DFT results

Crystal & Symmetry & Method & Voigt–Reuss–Hill shear modulus [GPa] & Modulus of elasticity (Hill average) [GPa] & Second-order elastic constant C$_{11}$ [GPa] & Second-order elastic constant C$_{12}$ [GPa] & Second-order elastic constant C$_{13}$ [GPa] & Second-order elastic constant C$_{33}$ [GPa] \\
\hline
TiCuAl$_2$ & P4/mmm, tetragonal & PET-OMat-S (machine-learned potential) & 70.58 & 175.5 & 186.5 & 70.39 & 84.32 & 174.9 \\